DFT results

r²SCAN run on Au2AgCu2Pd2 in No. 12 finished: elastic modulus c11 = 220 GPa, elastic modulus c12 = 128 GPa, elastic modulus c13 = 117 GPa, elastic modulus c22 = 195 GPa, elastic modulus c23 = 146 GPa, elastic modulus c33 = 200 GPa
r²SCAN run on VCa2N3 in No. 15 finished: elastic modulus c46 = -9.3 GPa
r²SCAN run on MgTiPtZn in F-43m finished: elastic modulus c11 = 166 GPa, elastic modulus c12 = 128 GPa, elastic modulus c44 = 112 GPa
r²SCAN run on Pd3La2Si in No. 25 finished: elastic modulus c11 = 90.7 GPa, elastic modulus c12 = 73.3 GPa, elastic modulus c13 = 60.4 GPa, elastic modulus c22 = 137 GPa, elastic modulus c23 = 106 GPa, elastic modulus c33 = 149 GPa
r2SCAN+rVV10 run on La6Sb2As3Te in No. 12 finished: elastic modulus c46 = -9.9 GPa
r2SCAN+rVV10 run on C11H8BrNO3 in No. 2 finished: elastic modulus c44 = 9.8 GPa, elastic modulus c55 = 8.7 GPa, elastic modulus c66 = 5.9 GPa, elastic modulus c14 = 0.0 GPa, elastic modulus c15 = -1.1 GPa, elastic modulus c16 = -0.3 GPa
r²SCAN run on AgLa2Si in No. 11 finished: elastic modulus c46 = 4.8 GPa
r2SCAN+U run on NiBa2F6 in No. 139 finished: elastic modulus c11 = 140 GPa, elastic modulus c12 = 34.9 GPa, elastic modulus c13 = 47.9 GPa, elastic modulus c33 = 88.9 GPa, elastic modulus c44 = 34.7 GPa, elastic modulus c66 = 28.1 GPa
r²SCAN run on Ga7AuBa2 in No. 99 finished: elastic modulus c11 = 92.2 GPa, elastic modulus c12 = 34.3 GPa, elastic modulus c13 = 43.2 GPa, elastic modulus c33 = 93.9 GPa, elastic modulus c44 = 36.4 GPa, elastic modulus c66 = 33.9 GPa
r2SCAN+U run on FeKHBP2O9 in No. 2 finished: elastic modulus c45 = -2.9 GPa, elastic modulus c46 = -6.0 GPa, elastic modulus c56 = -7.5 GPa
r²SCAN run on Tl5Nd3 in No. 63 finished: elastic modulus c44 = 20.4 GPa, elastic modulus c55 = 26.1 GPa, elastic modulus c66 = 26.3 GPa
r²SCAN run on Al2RuNi in No. 123 finished: elastic modulus c11 = 371 GPa, elastic modulus c12 = 101 GPa, elastic modulus c13 = 131 GPa, elastic modulus c33 = 348 GPa, elastic modulus c44 = 142 GPa, elastic modulus c66 = 119 GPa
r²SCAN run on PdTa4 in No. 69 finished: elastic modulus c11 = 244 GPa, elastic modulus c12 = 182 GPa, elastic modulus c13 = 182 GPa, elastic modulus c22 = 267 GPa, elastic modulus c23 = 151 GPa, elastic modulus c33 = 315 GPa
r2SCAN+rVV10 run on C34H20CaO8 in No. 2 finished: elastic modulus c24 = 1.4 GPa, elastic modulus c25 = 15.4 GPa, elastic modulus c26 = -0.2 GPa, elastic modulus c34 = -4.2 GPa, elastic modulus c35 = 43.7 GPa, elastic modulus c36 = 1.4 GPa
r²SCAN run on IrCa3C4 in No. 12 finished: elastic modulus c46 = 7.7 GPa
r²SCAN run on Ba2O2F6 in No. 2 finished: elastic modulus c45 = 1.1 GPa, elastic modulus c46 = -1.1 GPa, elastic modulus c56 = -2.5 GPa
r2SCAN+U run on TiSrF5 in No. 15 (remark: elastically unstable) finished: elastic modulus c44 = 13.6 GPa, elastic modulus c55 = 42.0 GPa, elastic modulus c66 = -1.3 GPa, elastic modulus c15 = -17.2 GPa, elastic modulus c25 = -11.5 GPa, elastic modulus c35 = -15.3 GPa
r²SCAN run on Sr2CuP2O8 in No. 12 finished: elastic modulus c44 = 15.1 GPa, elastic modulus c55 = 32.5 GPa, elastic modulus c66 = 23.7 GPa, elastic modulus c15 = 0.1 GPa, elastic modulus c25 = 6.5 GPa, elastic modulus c35 = -5.7 GPa
r²SCAN run on ZnCo2La in No. 166 finished: elastic modulus c11 = 177 GPa, elastic modulus c12 = 82.7 GPa, elastic modulus c13 = 36.3 GPa, elastic modulus c33 = 119 GPa, elastic modulus c44 = 14.9 GPa, elastic modulus c14 = -2.8 GPa
r²SCAN run on CaInB2O6 in No. 148 finished: elastic modulus c11 = 215 GPa, elastic modulus c12 = 91.9 GPa, elastic modulus c13 = 78.9 GPa, elastic modulus c33 = 122 GPa, elastic modulus c44 = 46.7 GPa, elastic modulus c14 = 20.2 GPa
r2SCAN+rVV10 run on VNbS4 in No. 35 (remark: elastically unstable) finished: elastic modulus c44 = -6.3 GPa, elastic modulus c55 = 60.8 GPa, elastic modulus c66 = 19.3 GPa
r²SCAN run on Pt3Pd2Mg2 in No. 12 finished: elastic modulus c44 = 81.3 GPa, elastic modulus c55 = 47.8 GPa, elastic modulus c66 = 81.9 GPa, elastic modulus c15 = -28.1 GPa, elastic modulus c25 = 3.4 GPa, elastic modulus c35 = 22.0 GPa
r2SCAN+rVV10 run on BiAg2BaAs in No. 129 finished: elastic modulus c11 = 88.8 GPa, elastic modulus c12 = 46.2 GPa, elastic modulus c13 = 45.7 GPa, elastic modulus c33 = 88.4 GPa, elastic modulus c44 = 29.8 GPa, elastic modulus c66 = 27.2 GPa
r2SCAN+rVV10 run on PtSe4 in P21/c finished: elastic modulus c44 = 52.5 GPa, elastic modulus c55 = 8.8 GPa, elastic modulus c66 = 5.9 GPa, elastic modulus c15 = 2.2 GPa, elastic modulus c25 = -0.5 GPa, elastic modulus c35 = 0.8 GPa